Calculated properties

h-BN in P63/mmc, Si on B's site next to a vacancy of B, at the measured lattice, charge -3, spin 1/2, about C1 symmetry, nucleus: N with 2 B at 1.41 to 1.45 Å and 1 Si at 1.71 Å, 1.71 Å from the atom with the most spin by r2SCAN on HSE06 geometries (remark: in a test radical the isotropic part was over 25% off the all-electron value) → isotropic ¹⁴N hyperfine coupling a 6.64 MHz, axial ¹⁴N hyperfine coupling b (A∥ = a + 2b) 1.89 MHz
wurtzite GaN in P63mc, Fe on Ga's site next to interstitial N, charge +1, spin 5/2, about C1 symmetry, nucleus: N with 1 N at 1.25 Å, 2 Ga at 2.01 to 2.09 Å and 1 Fe at 2.03 Å, part of the defect, 2.03 Å from the atom with the most spin by r2SCAN on HSE06 geometries (remark: a state with opposed spins is lower; not HSE06's ground state; in a test radical the isotropic part was over 25% off the all-electron value) → isotropic ¹⁴N hyperfine coupling a 3.91 MHz, axial ¹⁴N hyperfine coupling b (A∥ = a + 2b) 3.37 MHz
wurtzite AlN in P63mc, Li on Al's site, charge -1, spin 1/2, about C3v symmetry, nucleus: N with 4 Al at 1.89 to 1.91 Å, 2.88 Å from the atom with the most spin, mean of 3 alike by HSE06 → isotropic ¹⁴N hyperfine coupling a 3.63 MHz, axial ¹⁴N hyperfine coupling b (A∥ = a + 2b) 2.38 MHz, quadrupole coupling eQVzz/h of ¹⁴N 0.19 MHz, field-gradient asymmetry η 0.40, net spin on the atom (in its Voronoi cell) 0.041 electrons, net s spin on the atom (in its PAW sphere) 0.002 electrons
beta-trisilicon tetranitride, silicon-silicon pair (Si_N–Si_N), charge +1, spin 1/2, on the N site with 3 Si at a mean 1.73 Å and the N site with 3 Si at a mean 1.73 Å, about C3 symmetry, nucleus: N with 3 Si at 1.78 Å, 5.29 Å from the atom with the most spin by HSE06 (remark: this charge is never the stable one) → isotropic ¹⁴N hyperfine coupling a 8.19 MHz, axial ¹⁴N hyperfine coupling b (A∥ = a + 2b) 3.42 MHz, quadrupole coupling eQVzz/h of ¹⁴N -1.40 MHz, field-gradient asymmetry η 0.00, net spin on the atom (in its Voronoi cell) 0.064 electrons, net s spin on the atom (in its PAW sphere) 0.004 electrons
sinoite (disilicon dinitride oxide), carbon-oxygen pair (C_N–O_N), charge +1, spin 1/2, about C1 symmetry, nucleus: N with 3 Si at 1.69 to 1.74 Å, 2.82 Å from the atom with the most spin by PBEsol on HSE06 geometries → isotropic ¹⁴N hyperfine coupling a 7.01 MHz, axial ¹⁴N hyperfine coupling b (A∥ = a + 2b) 2.13 MHz, quadrupole coupling eQVzz/h of ¹⁴N -1.96 MHz, net spin on the atom (in its Voronoi cell) 0.041 electrons
c-elemental silicon, bismuth-nitrogen pair (Bi_Si–N_i), charge +1, spin 1/2, about Cs symmetry, nucleus: N with 3 Si at 1.73 to 1.76 Å, part of the defect, 1.73 Å from the atom with the most spin by r2SCAN on HSE06 geometries (remark: sensitive to the k-mesh; rough, as it's sensitive to the k-mesh; in a test radical the isotropic part was over 25% off the all-electron value) → isotropic ¹⁴N hyperfine coupling a 11.5 MHz, axial ¹⁴N hyperfine coupling b (A∥ = a + 2b) 1.29 MHz